| Crystal | Symmetry | Case | Functional | Remark | Result |
|---|---|---|---|---|---|
| ordered Zr₀.₇₅Ti₀.₂₅Si | No. 6 | - | GGA-PBEsol | without LO-TO splitting | top optical phonon 418 cm-1 |
| La₂RuP | No. 38 | - | GGA-PBEsol | - | lattice constant a 4.125 Å; lattice constant b 4.200 Å; lattice constant c 10.57 Å; density 7.436 g/cm³; mean distance to the nearest neighbour 2.752 Å |
| Ge₄SnSSe₄ | No. 160 | - | HSE | - | volume 24 Å³/atom |
| WRu₃N₄ | No. 156 | with the lattice vectors of WMo₃N₄ | MS0 | - | density of states within about 0.2 eV of the Fermi level 0.584 states/eV per atom |
| In₃GaAlAs₅ | No. 160 | - | r2SCAN+D4 | - | calculated smallest direct gap 0.303 eV |
| kotulskite (PdTe) | - | - | v2-sregTM | - | density of states within about 0.2 eV of the Fermi level 0.532 states/eV per atom; mean Fermi velocity 5.606 10⁵ m/s |
| FeCu₄S₄ | No. 121 | - | GGA-PBEsol | - | energy of formation -0.3 eV/atom |
| BeCdSeTe | Pmm2 | - | WC | - | calculated band gap 0.9 eV |